Within MS2, LiAl5S4Se4 (P-42m) is found to have a calculated band-gap energy of 2.9 eV. A neutral Cu interstitial in Mg2Zn3S4Te (Cm) (30-atom cell) was studied in DFT-LDA (remark: doubtful: the moment doesn't fit the electron count, so bands are partly filled on this k-mesh), where its net spin magnetization integrated over the cell equals 0.874 μ_B and its largest local spin magnetic moment μ$_{spin}$ equals 0.131 μ_B. vanadium disulfide (P4$_2$/mnm) was studied in DFT-LDA, where its mean atomic volume equals 16 Å3/atom. Al8AsP3Sb4 (C2) was studied in rSCAN (remark: doubtful: it includes the strain energy of another functional's geometry), where its enthalpy of mixing ΔH$_{mix}$ from the I$\bar{4}$2d end members Al$_2$AsSb and Al$_2$PSb equals 1.394 meV atom⁻¹. K$_2$AuCoO$_4$ (Pm) was studied in SOGGA11, where its largest local spin magnetic moment μ$_{spin}$ equals 1.514 μ_B. Within r2SCAN meta-GGA, a freestanding sheet of ScTe$_3$ (Cmcm) (2L) is found to have a calculated band-gap energy of 0.0 eV. An Au$_\text{Cd}$ center in stannite-type Cu$_2$CdSnTe$_4$ (1 out of 4) was studied in HSE06 hybrid DFT, where its calculated largest gap near E$_F$ equals 0.551 eV and its calculated energy separation between the highest filled and lowest empty states equals 0.000 eV. Within DFT (PBEsol), a neutral Te vacancy (8-fold site) in PuTe2 (P4/nmm) (24-atom cell, Te-rich) is found to have a defect formation energy of 0.5 eV. TiNb$_2$Mo$_3$ (Cmm2) was studied in DFT (PBEsol), where its B$_0$ equals 207 GPa. Within r2SCAN meta-GGA, a neutral Sc$_\text{Sn}$ center (next to 4 Sc and 8 Sn) in LaScSn$_6$ (P4/mmm) (relative to the pure elements, supercell of 32 atoms) (remark: doubtful) is found to have a defect formation energy of -1.6 eV. Within DFT (PBEsol), a Cu$_\text{Pt}$ center (next to 1 Ge, 6 Pt and 3 Si) in ordered Pt$_2$Ge$_{0.2}$Si$_{0.8}$ (C2/m) (doped with 5% copper) is found to have a mean density of states in a window of roughly ±0.4 eV centred on E$_F$ of 0.260 states/eV per atom. A neutral Va$_\text{Si}$ center (site 4 of 7) in GeSi$_7$C$_7$Sn (Cm) (relative to the pure elements, supercell of 48 atoms) was studied in SG4 (remark: doubtful: it includes the strain energy of another functional's geometry), where its defect formation energy equals 1.7 eV. Within PET-MAD-S 1.6 (machine-learned potential), WIr2Al (P4/mmm) is found to have a shear modulus (VRH average) of 148.7 GPa, an aggregate Young's modulus Y (VRH) of 368.3 GPa, an elastic constant C$_{11}$ of 474.2 GPa, an elastic constant C$_{12}$ of 83.63 GPa, an elastic constant C$_{13}$ of 163.4 GPa and an elastic constant C$_{33}$ of 347.5 GPa. Ca$_3$MgB$_{16}$ (Pm) was studied in r2SCAN meta-GGA, where its ρ equals 2.739 g/cm3, its average nearest-neighbor distance equals 1.881 Å, its a-axis lattice constant equals 5.444 Å, its unit-cell edge length b equals 4.382 Å, its c-axis length equals 8.069 Å and its interaxial angle β in the conventional cell equals 90.54 °. A Zr$_\text{Y}$ center (site 2 of 2) in Y$_3$Sc$_2$Al$_2$N$_7$ (R$\bar{3}$m) (1 out of 9) was studied in r2SCAN meta-GGA, where its a-axis lattice constant equals 3.221 Å, its c-axis length equals 54.88 Å, its average nearest-neighbor distance at the 6-coordinate dopant site equals 2.250 Å and its volume change per atom equals -1.040 %. Within DFT (PBEsol), a (10$\bar{1}$0) slab of GdPt$_2$In (P6$_3$/mmc) (3.9-Å-thick slab) is found to have an average nearest-neighbor distance of 2.649 Å, a slab thickness d between the centres of the outermost atoms of 2.414 Å and a shortest nearest-neighbor distance of 2.619 Å. Within r2SCAN+SOC, a (110) slab of Zr$_3$In$_2$Al (P4/mmm) (6.5-Å-thick slab) (remark: doubtful: it includes the strain energy of another functional's geometry) is found to have a surface energy per unit area of 1.4 J m-2. HfZr$_4$C$_4$N (I4/mmm) was studied in DFT (PBEsol) (remark: without LO-TO splitting), where its highest optical phonon frequency at Γ equals 590 cm^-1. Within HSE06 hybrid DFT, a (100) slab of VRh$_2$Pt (Ama2) (8.6-Å-thick slab) (remark: doubtful: it includes the strain energy of another functional's geometry) is found to have a surface energy per unit area of 2.3 J m-2. Within DFT (PBEsol), a (101) slab of Co$_2$TlSe$_2$ (I4/mmm) (10.9-Å-thick slab) is found to have a WF of 4.5 eV. Sc$_3$Co$_2$Pd (P4/mmm) was studied in DFT (PBEsol), where its mean atomic volume equals 15 Å3/atom. A (11-20) film of TiMoC (about 8 Å thick, with Al for the outermost Ti) was studied in optB88-vdW, where its calculated band-gap energy equals 0.0 eV. Within SOGGA, the (110) surface of SrV3O8 (C2/m) (14.0 Å film) (remark: doubtful: it includes the strain energy of another functional's geometry) is found to have a surface energy per unit area of 1.0 J m-2. A (100) slab of TaAsO$_5$ (P4/n) (6.6-Å-thick slab) was studied in r2SCAN+D3(BJ), where its conduction band minimum below the vacuum level equals 5.3 eV. A thin film exposing the (110) face of CaCuBi (thickness ≈ 9 Å, Mg substituted for the outermost Ca) was studied in HSEsol, where its calculated band-gap energy equals 0.3 eV. A (010) slab of ordered Ga$_{0.8}$Al$_{0.2}$As$_{0.2}$Sb$_{0.8}$ (Cm) (4.3-Å-thick slab) was studied in HSE06 hybrid DFT, where its ionisation energy equals 5.3 eV. Within r2SCAN+rVV10, a Hf$_\text{Nb}$ center in wolframite-type scandium niobate (1 out of 4) is found to have a net spin magnetization integrated over the cell of 1 μ_B and a largest local spin magnetic moment μ$_{spin}$ of 0.138 μ_B. Within r2SCAN+D3(BJ)-ATM, a (100) slab of CaAg$_2$SnS$_4$ (I$\bar{4}$2m) (6.1-Å-thick slab) is found to have an ionisation energy of 5.7 eV. A neutral Va$_\text{Ti}$ center (site 3 of 3) in ZrTi$_2$N$_3$ (P$\bar{3}$m1) (48-site supercell) was studied in DFT (PBEsol), where its mean density of states in a window of roughly ±0.4 eV centred on E$_F$ equals 0.348 states/eV per atom. Within HSE06 hybrid DFT, a (100) slab of La$_2$Sc$_2$Bi$_2$P (I4/mmm) (7.3-Å-thick slab) is found to have a WF of 3.2 eV. Within EV93, the (11-20) surface of hexagonal CsVCl3 (P63/mmc) (10.8 Å film) (remark: not the ground state) is found to have a largest local spin magnetic moment μ$_{spin}$ of 2.647 μ_B. Within r2SCAN meta-GGA, GdCo$_2$B$_2$ (I4/mmm) is found to have a mean density of states in a window of roughly ±0.2 eV centred on E$_F$ of 0.347 states/eV per atom, a spin polarization near the Fermi level of 4.65 % and a largest local spin magnetic moment μ$_{spin}$ of 7.111 μ_B.